Task: estimate the r²SCAN+rVV10 result for α-quartz SiO2(10-10) with 7.6 vicinal silanols per nm², after adsorbing 6.1 HCl per nm² (1.31 nm² cell) (remark: from a provisional projection).
Answer: ICOHP(Cl-H), mean for added Cl bonded to 1 H -6.79 eV and mean ICOBI per Cl–H bond, added Cl with 1 H neighbors 0.74